a bilayer of MoSSe (Se-Mo-S from the bottom) on MoSSe (S-Mo-Se from the bottom) sliding from AbA BcB to AbA CaC stacking (biaxially strained by -2%, stacking written from the bottom layer up, anion sites capitalized) was studied in rev-vdW-DF2 (remark: the same calculation in r2SCAN+rVV10 missed its lab check; sensitive to the choice of valence shells), where its width of a shear domain wall (Frenkel-Kontorova model) equals 4.36 nm. Within r²SCAN+rVV10, a bilayer of WSSe (Se-W-S from the bottom) on WSSe (S-W-Se from the bottom) sliding from AbA BcB to AbA CaC stacking (biaxially strained by +4%, stacking written from the bottom layer up, anion sites capitalized) (remark: this method missed its lab check) is found to have a width of a shear domain wall (Frenkel-Kontorova model) of 4.02 nm.